We ran r²SCAN on orthorhombic barium zinc fluoride(110) surface [#36] (top layer F, then Ba) and found that its filled surface states above valence top is 0.11 eV and its tensile surface stress averaged over directions is 0.3 N/m.
When orthorhombic potassium tetrafluoroberyllate(100) surface [#62] (top layer K (out of KF), then F (out of KF), K, 3 F, Be, Be, 3 F, K, KF, KF and K) is calculated with r²SCAN, the filled surface states above valence top is 0.19 eV and the tensile surface stress averaged over directions is 0.4 N/m.
We ran r²SCAN on the (010) surface of Zr3O3N2 [Cm] (ending in Zr3O3N2 over Zr3O3N2) and found that its filled surface states above valence top is 0.55 eV and its tensile surface stress averaged over directions is 1.6 N/m.
When monoclinic N3 P1 Zr1(22-1) surface [#15] (top layer 2 N, then N) is calculated with r²SCAN, the filled surface states above valence top is 0.56 eV and the tensile surface stress averaged over directions is 0.0 N/m.
When triclinic F6 Nb1 V1(101) surface [#2] (top layer half a layer of F, then F) is calculated with r2SCAN+U, the filled surface states above valence top is 0.19 eV and the tensile surface stress averaged over directions is 0.1 N/m.
When triclinic O5 S1 Te1(001) surface [#2] (top layer O (out of SO), then O, O, S (out of SO) and O) is calculated with r2SCAN+rVV10, the filled surface states above valence top is 0.69 eV, the empty surface states below conduction bottom is 0.39 eV and the tensile surface stress averaged over directions is 0.2 N/m.
We ran r²SCAN on the (10-1) surface of AlSiO3(OH) [P21/c] (ending in O over H) and found that its filled surface states above valence top is 0.36 eV, its empty surface states below conduction bottom is 0.66 eV and its tensile surface stress averaged over directions is 0.3 N/m.
When the (001) surface of wolframite-type ScTaO4 [P2/c] (ending in O over O and ScTa) is calculated with r²SCAN, the filled surface states above valence top is 0.54 eV, the empty surface states below conduction bottom is 0.30 eV and the tensile surface stress averaged over directions is 0.8 N/m.
When tetragonal O5 Ta1 V1(001) surface [#85] (top layer O (out of 5 O), then Ta, 4 O (out of 5 O) and 2 V) is calculated with r²SCAN, the filled surface states above valence top is 0.18 eV and the tensile surface stress averaged over directions is 1.1 N/m.
We ran r2SCAN+U on triclinic Na2Ni(SeO4)2·2H2O(01-2) surface [#2] (top layer H, then H, 2 O and Na) and found that its filled surface states above valence top is 0.21 eV and its tensile surface stress averaged over directions is 0.4 N/m.
We ran r2SCAN+rVV10 on rock-salt barium telluride(210) surface (top layer half a layer of BaTe, then BaTe) and found that its filled surface states above valence top is 0.25 eV and its tensile surface stress averaged over directions is 0.4 N/m.
We ran r²SCAN on rhombohedral In1 O3 Sc1(01-12) surface [#148] (top layer 2 O, then ScIn) and found that its filled surface states above valence top is 0.31 eV, its empty surface states below conduction bottom is 0.24 eV and its tensile surface stress averaged over directions is 0.3 N/m.